PBE predicts that NbTa₂N₃ (No. 190) has a cell length a of 5.229 angstrom, a c lattice constant of 5.845 angstrom, a calculated density of 11.92 g/cm3, an average nearest-neighbor distance of 2.088 angstrom and a shortest interatomic contact of 2.043 angstrom.
PBEsol predicts that PtHfSi₂ (No. 31) has a cell length a of 4.080 angstrom, a b lattice parameter of 5.696 angstrom and a c lattice constant of 5.238 angstrom.
r2SCAN gives TaWN2 (Pmm2) a cell length a of 2.882 angstrom, a b lattice parameter of 2.905 angstrom and a c lattice constant of 5.027 angstrom.
PBE predicts that ordered Mg₀.₂₅Zn₀.₇₅O (No. 160) has a cell length a of 3.272 angstrom and a c lattice constant of 31.95 angstrom.
PBE+D3(BJ) predicts that ordered W₀.₇₅Mo₀.₂₅S₂ (No. 44) has a cell length a of 3.153 angstrom, a b lattice parameter of 24.25 angstrom, a c lattice constant of 5.462 angstrom, a calculated density of 7.187 g/cm3, an average nearest-neighbor distance of 2.405 angstrom and a mean nearest-neighbour (NN) distance of sulfur for a coordination number of 3 of 2.405 angstrom.
PBEsol gives ordered Sb₂S₁.₅Te₁.₅ (No. 8) a cell length a of 19.82 angstrom, a b lattice parameter of 4.076 angstrom, a c lattice constant of 6.981 angstrom, a calculated density of 5.768 g/cm3, an average nearest-neighbor distance of 2.752 angstrom and a lattice parameter β (conventional cell) of 99.58 deg.
r2SCAN predicts that a substitutional Zn impurity at the Al site (Zn(Al)) (site 1 of 6) in ordered AlAs₀.₅Sb₀.₅ (No. 156) (16.7% Zn) has a cell length a of 4.162 angstrom, a c lattice constant of 20.75 angstrom, a mean distance between the dopant and its 4 nearest neighbours of 2.504 angstrom and a relative variation of the volume per atom of -0.533 %.
r2SCAN gives AlIn5P2As3Sb (P1) a cell length a of 6.997 angstrom, a b lattice parameter of 7.375 angstrom, a c lattice constant of 7.376 angstrom, a calculated density of 5.075 g/cm3, an average nearest-neighbor distance of 2.537 angstrom and a mean nearest-neighbour (NN) distance of phosphorus for a coordination number of 4 of 2.554 angstrom.
PBE predicts that Hg2PBr (R3m) has a cell length a of 4.396 angstrom, a c lattice constant of 22.80 angstrom, a calculated density of 6.686 g/cm3, an average nearest-neighbor distance of 2.603 angstrom and a shortest interatomic contact of 2.457 angstrom.
PBE gives a substitutional Cu impurity at the Ag site (Cu(Ag)) in ZnAgMg₂ (No. 225) (1 in 8) a cell length a of 6.617 angstrom, a mean distance between the dopant and its 8 nearest neighbours of 2.808 angstrom and a relative variation of the volume per atom of -1.064 %.
PBE+D3(BJ) gives a substitutional P impurity at the Te site (P(Te)) in GaInSeTe (No. 187) (1 in 8) a cell length a of 4.044 angstrom, a c lattice constant of 16.51 angstrom, a mean distance between the dopant and its 3 nearest neighbours of 2.358 angstrom and a relative variation of the volume per atom of -2.393 %.
PBE gives ordered Fe₂As₀.₅P₀.₅ (No. 99) (remark: not the ground state) a cell length a of 3.579 angstrom and a c lattice constant of 5.718 angstrom.